DFT-LDA gives tetragonal Ca5Au4Ga (No. 123) (in the Ca5Au4Mg lattice) (remark: doubtful) a near-Fermi-level density of states (DOS, window half-width ≈ 0.2 eV) of 0.728 states/eV per atom.

r²SCAN predicts that orthorhombic TiCu2 (No. 63) (uniaxially strained by -0.75% along [001]) has a near-Fermi-level density of states (DOS, window half-width ≈ 0.2 eV) of 0.504 states/eV per atom, a total energy per atom referenced to zero strain of 0.456 meV per atom and a stress along the uniaxial loading direction (positive for tension) of -1.626 GPa.

DFT-LDA gives trigonal TaOsAgO6 (No. 149) (biaxially strained by -1% in the (0001) plane) a near-Fermi-level density of states (DOS, window half-width ≈ 0.2 eV) of 0.589 states/eV per atom, a degree of spin polarisation around EF of 6.00 % and a largest single-site spin moment (m_max) of 0.746 Bohr magnetons.

GGA-PBEsol gives orthorhombic Cu3AsS2Se2 (No. 42) (biaxially strained by +1.6% in the (100) plane) a near-Fermi-level density of states (DOS, window half-width ≈ 0.2 eV) of 0.318 states/eV per atom, a total energy per atom referenced to zero strain of 3.722 meV per atom and a mean in-plane stress (negative in compression) of 1.940 GPa.

DFT-LDA gives BaRuPF (P4/nmm) (+2% uniaxial strain along [100], other dimensions held) a near-Fermi-level density of states (DOS, window half-width ≈ 0.2 eV) of 0.333 states/eV per atom.

TM gives monoclinic ScSiO (No. 12) (in the LaSiO lattice) a near-Fermi-level density of states (DOS, window half-width ≈ 0.2 eV) of 0.216 states/eV per atom.

DFT-LDA predicts that Sr2MgCd3 (Cm) (on the lattice of Sr2MgAl3) has a near-Fermi-level density of states (DOS, window half-width ≈ 0.2 eV) of 0.675 states/eV per atom.

rev-vdW-DF2 predicts that ZrPtSe2Te2 (P-3m1) has a near-Fermi-level density of states (DOS, window half-width ≈ 0.2 eV) of 0.342 states/eV per atom.